First-principles data

* orthorhombic CuPdZr2 [Amm2]: DFT (r2SCAN) elastic constant (C11) 200 GPa, elastic constant (C12) 115 GPa, elastic constant (C13) 113 GPa, elastic constant (C22) 165 GPa, elastic constant (C23) 104 GPa, elastic constant (C33) 204 GPa